Simulation summary

We ran r2SCAN meta-GGA on the neutral Pb vacancy (site 1 of 2) in orthorhombic Pb₂CdSSe₂ (Imm2, no. 44) (30-atom simulation cell, with respect to the elemental phases) and found that its energy of formation is 2.22 eV. We ran BEEF-vdW on the neutral Ti vacancy (site 1 of 3) in monoclinic NbTi₃O₈ (Cm, no. 8) (36-atom simulation cell, with respect to the elemental phases) (remark: doubtful: it includes the strain energy of another functional's geometry) and found that its energy of formation is 5.90 eV. When the neutral Al vacancy (site 1 of 3) in orthorhombic TiRh₆Al₅ (Cmmm, no. 65) (36-atom simulation cell, with respect to the elemental phases) is calculated with r2SCAN meta-GGA, the energy of formation is 2.08 eV. We ran DFT (PBEsol) on a neutral Pd vacancy (next to 6 La and 3 Pd) in La3Pd4 (P21/m) (28-atom cell, La-rich) and found that its energy of formation is 0.15 eV. When a neutral Sn-on-Ta antisite in TaSn2 (I4/mcm) (24-atom cell, Sn-rich) is calculated with HSE06 hybrid DFT (remark: doubtful: it includes the strain energy of another functional's geometry), the energy of formation is 0.72 eV. When the neutral C vacancy in rhombohedral Ta₂AlC (R3m, no. 160) (28-atom simulation cell, with respect to the elemental phases) is calculated with SevenNet-l3i5 (machine-learned potential), the energy of formation is 1.59 eV. We ran r2SCAN meta-GGA on a neutral native vanadium interstitial in orthorhombic V₂NbMoTe₈ (Pmm2, no. 25) (24-atom simulation cell, with respect to the elemental phases) (remark: doubtful: it includes the strain energy of another functional's geometry) and found that its energy of formation is -0.15 eV. We ran HSE06 hybrid DFT on a neutral Rh-on-In antisite in Rh2PtIn (P4/mmm) (32-atom cell, from the pure elements) (remark: doubtful: it includes the strain energy of another functional's geometry) and found that its energy of formation is 1.64 eV. When a neutral Ba interstitial in BaIrRhB2 (I-4m2) (25-atom cell, from the pure elements) is calculated with r2SCAN-L (remark: doubtful: it includes the strain energy of another functional's geometry), the energy of formation is 4.19 eV. When a neutral Sc-on-Y antisite (site 1 of 4) in monoclinic Y₆ScAlN₈ (P2/m, no. 10) (32-atom simulation cell, with respect to the elemental phases) is calculated with TM (remark: doubtful: it includes the strain energy of another functional's geometry), the energy of formation is -0.24 eV. When a neutral native Ca interstitial in tetragonal Ca₃Cu₂O₄Br₂ (I4/mmm, no. 139) (33-atom simulation cell, with respect to the elemental phases) is calculated with DFT-LDA (remark: doubtful: it includes the strain energy of another functional's geometry), the energy of formation is -0.89 eV. We ran DFT (PBEsol) on the neutral Se vacancy in trigonal Ba₃SSe₂ (P3̄m1, no. 164) (24-atom simulation cell, with respect to the elemental phases) and found that its energy of formation is 4.33 eV.